Calculated properties

* bare monoclinic HfO2(001), C atom (in CHO2; bonded to H and 2 O) of reacted HCOOH (split into CHO2 (on Hf) and H (on O)), coverage 0.95 per nm²: HSE06 ΔSCF on r2SCAN+rVV10 geometries (remark: not checked against measurements; the surface is metastable, as it has a lower form; other products may be lower; less sure, as electrons probably drifted into a level that the hole pulls down) C 1s core-electron binding energy shift (ΔCEBE) from C attached to H and 2 O in gaseous HCOOH -0.69 eV
* clean Si(111) 2×2, adatom/rest-atom reconstructed, C atom (in CH3; bonded to 3 H, and to Si of the surface) of reacted GaMe3 (split into C2H6Ga (on Si) and CH3 (on Si)), coverage 0.65 per nm²: HSE06 ΔSCF on r2SCAN+rVV10 geometries (remark: not checked against measurements; the real surface's full reconstruction is left out; other products may be lower) C 1s XPS chemical shift vs. gas-phase Ga(CH3)3 (C bonded to 3 H and Ga) -0.73 eV
* amorphous SiO2 with 4.1 OH per nm², C atom (in a molecule with no bond to the surface; bonded to 3 H and N; one of 10 alike) of intact adsorbed Ta(NMe2)5, coverage 0.69 per nm²: HSE06 ΔSCF on r2SCAN+rVV10 geometries (remark: not checked against measurements; one small patch, and a learned potential made the glass; the surface is metastable, as it has a lower form; at best metastable, as a reacted form is lower) C 1s binding energy shift with respect to C bonded to 3 H and N in gaseous pentakis(dimethylamido)tantalum -0.13 eV
* bare monoclinic ZrO2(-111), C atom (bonded to 3 H and Si; one of 3 alike) of intact adsorbed SiMe3(OMe), coverage 0.75 per nm²: HSE06 ΔSCF on r2SCAN+rVV10 geometries (remark: not checked against measurements; at best metastable, as a reacted form is lower) C 1s XPS binding-energy shift relative to C bonded to 3 H and Si in gas-phase trimethylmethoxysilane 0.28 eV
* hydroxylated α-Al2O3(0001), with 15.3 bridging OH per nm², C atom (bonded to 3 H and C; one of 4 alike) of intact adsorbed Ti(OEt)4, coverage 0.73 per nm²: PBEsol ΔSCF on r2SCAN+rVV10 geometries (remark: not checked against measurements) core-level C 1s binding-energy shift (relative to C bonded to 3 H and C in gaseous Ti(OEt)4) -0.79 eV
* adsorbate-free W (110) facet, C atom (in C3NiO3; bonded to O and Ni) of the adsorbed product of the step Ni(CO)4 → Ni(CO)3* + CO*, coverage 0.88 per nm²: r2SCAN ΔSCF on r2SCAN+rVV10 geometries (remark: not checked against measurements; the product may have lower forms) C 1s CLS with the bare substrate's work function added, vs. gaseous Ni(CO)$_4$ (C site bonded to O and Ni) -3.13 eV, initial-state part of the C 1s shift (relative to C bonded to O and Ni in gaseous Ni(CO)4, after adding the adsorbate-free surface's work function) -0.20 eV, final-state (screening) part of the C 1s shift (relative to C bonded to O and Ni in gaseous Ni(CO)4, after adding the adsorbate-free surface's work function) -2.93 eV
* 4H-SiC (P63mc), vanadium (V, which isn't a vacancy) on Si's site next to interstitial C, 4H polytype, charge -1, on the Si site with 4 C at 1.88 to 1.89 Å and the C site with 4 Si at 1.89 Å, atom: C with 3 Si at 1.81 to 1.83 Å and 1 V at 2.01 Å, 2.0 Å from the defect: PBEsol ΔSCF on r2SCAN geometries (remark: such values missed their lab check) C 1s XPS chemical shift vs. the equivalent site in the defect-free crystal -1.28 eV, C 1s core-level binding energy shift relative to the average over C sites in the perfect crystal -1.30 eV
* β-Si$_3$N$_4$ (0001) with surface densities of 6.0 nm⁻² for OH and 6.0 nm⁻² for NH, C atom (in C12H33N4Zr; bonded to 3 H and C; C-C 1.53 Å; one of 3 alike) of reacted Zr(NEtMe)4 (turned into C12H33N4Zr (with H from the slab, on O)), coverage 0.67 per nm²: r2SCAN ΔSCF on r2SCAN+rVV10 geometries (remark: not checked against measurements; the surface is metastable, as it has a lower form; other products may be lower) C 1s CLS referenced to C bonded to 3 H and C in the free Zr(NEtMe)4 molecule -0.07 eV, initial-state part of the C 1s shift (relative to C bonded to 3 H and C in gaseous Zr(NEtMe)4) 0.62 eV, final-state (screening) part of the C 1s shift (relative to C bonded to 3 H and C in gaseous Zr(NEtMe)4) -0.69 eV